DFT results

compound, symmetry, case, functional, remark, result
orthorhombic Ni5Sn3, Cmmm, -, HSE06 hybrid DFT, -, atomic volume 14.0 Å³/atom
triclinic Ba2Cd2SeS3O16, P1, -, r2SCAN meta-GGA, -, atomic volume 13.8 Å³/atom
La2BiO2, I4/mmm, "Na substituting for La, 1 in 10", r2SCAN meta-GGA, -, cell parameter a 4.089 Å; lattice parameter c 14.88 Å; average distance from the dopant site to its 4 nearest neighbors 2.365 Å; relative change in mean atomic volume 5.145 %
rhombohedral Cd4ZnSSe4, R3m, "neutral S self-interstitial (S_i), vs. pure elements, 30 atoms/cell", HSE06 hybrid DFT, doubtful: it includes the strain energy of another functional's geometry, defect formation energy 1.69 eV
L12 FePd3, Pm-3m, "Rh substituting for Pd, 1 in 24", DFT (PBEsol), -, cell parameter a 3.823 Å; average distance from the dopant site to its 12 nearest neighbors 2.690 Å; relative change in mean atomic volume -0.235 %
Zr2O, -, "(010)-oriented slab, ~8 Å thick, outermost Zr replaced by Sn", PBEsol+SOC, -, DOS near EF (about ±0.2 eV) 0.501 states/eV per atom
monoclinic CdHg2Zn2Te5 (100) surface, C2, 20.0-Å-thick slab, PET-OMAD-S (machine-learned potential), -, surface energy σ 0.44 J m-2
TiZrTaSe6, R3, "sheet, 1 layer", rVV10, -, cleaving energy 0.44 J m-2